Computed values

formula, symmetry, system, theory, remark, result
amorphous InGaZnO4 (cooled at 3 K/ps), -, "96 O atoms, defect-free, quenched sample 3", r2SCAN, not checked against measurements; a learned potential made the glass, SD over atoms of the O 1s chemical shift (initial state) 0.36 eV; most negative O 1s core-level binding-energy shift from the average (initial-state approximation) -0.91 eV; maximum initial-state O 1s CLS (site BE minus the atoms' mean BE) 1.07 eV
the reaction Ru(Me-amd)2(CO)* → Ru(Me-amd)(CO)* + Me-amd* on Ru(10-11), -, "Me-amd: N,N'-dimethylacetamidinate", r2SCAN+rVV10//rev-vdW-DF2, the same calculation in rev-vdW-DF2 missed its lab check, Ea from the adsorbed reactant 0.63 eV
monoclinic HfO2, P21/c, "Al substituting for Hf (Al_Hf), net spin 2 μB at charge +1 and 1 μB at charge 0", HISS, "the same atoms are lower as another defect; the host also self-traps holes; such barriers missed their lab check, and real ones can be far lower", classical hole capture barrier at charge 0 from the configuration coordinate diagram 0.02 eV; Marcus barrier height for hole trapping at the defect with charge 0 0.03 eV
amorphous SiO2 slab with an areal density of 4.1 OH per nm², -, "etch step (*O)Si(OH)3 + H2O(g) → *OH + Si(OH)4(g) (H2O breaking the last Si-O back bond, with a neighbouring group of the surface as the proton's relay; once the site has reacted with 1 H2O), at a site where one Si atom starts bonded to O at 1.61, O at 1.62, O at 1.63, O at 1.64 Å, 1.45 nm² cell", HSE06-D3(BJ)//r2SCAN+rVV10, "not checked against measurements; one patch of a glass that a learned potential made; one site of one small amorphous model; the surface is metastable, as it has a lower form", "E_ads before reaction (negative = bound) -0.59 eV; ΔEr from isolated reactants to desorbed products 0.85 eV; minimum ΔE_rxn over the sites sampled (separated reactants → separated products) 0.77 eV; reaction energy before product desorption, relative to the separated reactants -0.47 eV; E_des of the gaseous product 1.32 eV"